DFT results

1. Sc3Ni2Hg [P4/mmm], constrained to the Sc3Ni2Zn lattice: BLYP density of states within about 0.2 eV of the Fermi energy 0.753 states/eV per atom
2. ZnSc4Zr [P4/mmm]: PBEsol+SOC density of states within about 0.2 eV of the Fermi energy 1.312 states/eV per atom
3. Ca2Au [Cmce]: DFT-r2SCAN density of states within about 0.2 eV of the Fermi energy 0.744 states/eV per atom
4. RhAl3 [Pm-3n]: DFT (LDA) density of states within about 0.2 eV of the Fermi energy 0.169 states/eV per atom, G_VRH 94.56 GPa, VRH Young's modulus 234.7 GPa, C11 300.5 GPa, C12 76.44 GPa, C44 84.43 GPa